* a Ge dangling bond (backed by two Si and one Ge) with added F near the interface of SiO2 on relaxed Si0.5Ge0.5(001), 0.6 Å into the Si0.5Ge0.5 from interface 2: r2SCAN (remark: one site in one model; the site was built around H, so may be tight; a lower structure may be missing; not checked against measurements) passivation reaction energy relative to F2 molecules, with the Fermi level at Si0.5Ge0.5 midgap (negative if exothermic) -3.85 eV, passivation energy ΔE_pass with HF as precursor and 1/2 H2 as by-product (negative = exothermic), EF at midgap of Si0.5Ge0.5 -1.03 eV
* an O vacancy with added F near the interface of amorphous La2O3 on amorphous HfO2, 0.5 Å into the amorphous HfO2 from interface 1: r2SCAN (remark: one site in one model; a lower structure may be missing; not checked against measurements) passivation reaction energy referenced to F2 molecules, with the Fermi level at mid-gap of amorphous La2O3 (negative = exothermic) -5.18 eV, reaction energy for passivating the defect with HF and liberating 1/2 H2, Fermi level at the middle of the amorphous La2O3 band gap (exothermic negative) -2.37 eV
* O-deficient site (V_O) with added F close to the a-HfO2/a-InGaZn4O7 interface, 0.2 Å from interface 1 on the amorphous HfO2 side: HISS (remark: one site in one model; the defect moves or rebonds away from this site; a lower structure may be missing; its depth differs with its charge; not checked against measurements) passivation reaction energy referenced to F2 molecules, with the Fermi level at mid-gap of amorphous InGaZn4O7 (negative = exothermic) -2.15 eV, reaction energy for passivating the defect with HF and liberating 1/2 H2, Fermi level at the middle of the amorphous InGaZn4O7 band gap (exothermic negative) 0.89 eV
* F added to a threefold-coordinated C atom (bonded to three Si) near the interface of SiO2 with the polar surfaces of 4H-SiC (model 3), d = 0.9 Å into 4H-SiC, interface 2: SiO2/C-face 4H-SiC(000-1): HISS (remark: one site in one model; the site was built around H, so may be tight; a lower structure may be missing; not checked against measurements) passivation energy (negative if exothermic) relative to molecular F2, for EF at the 4H-SiC mid-gap -2.91 eV, ΔEr of passivation by HF releasing 1/2 H2 (ΔEr < 0 exothermic), EF = midgap of 4H-SiC 0.13 eV
* O vacancy with added 2 F near the interface of La-doped HfO2/SiO2 on Si(001), 0.2 Angstrom into the amorphous HfO2 layer from interface 2, the first SiO2–HfO2 interface: r2SCAN (remark: one site in one model; includes a wider rearrangement of the stack; a lower structure may be missing; not checked against measurements) energy change on passivation, with atoms exchanged with F2 molecules and the Fermi level at the centre of the silicon band gap (negative if energy is released) -8.80 eV, passivation reaction energy (negative if exothermic) from 2 HF, releasing H2 (Fermi level at mid-gap of Si) -3.16 eV
* O vacancy plus F close to the interface between Al2O3 and the (0001) face of GaN, 1.1 Å deep in a-Al2O3 on N-face GaN (000-1), interface 2: HSE06 (remark: one site in one model; the defect moves or rebonds away from this site; not checked against measurements) passivation reaction energy relative to F2 molecules, with the Fermi level at GaN midgap (negative if exothermic) -5.94 eV, passivation energy ΔE_pass with HF as precursor and 1/2 H2 as by-product (negative = exothermic), EF at midgap of GaN -3.03 eV